Simulation summary

CsH [Pm-3m]
functional: QSGW
minimum vertical gap Eg,dir in qsGW: 5.90 eV
experiment: CsH (Fm-3m): band gap 4.4 eV (at zero pressure)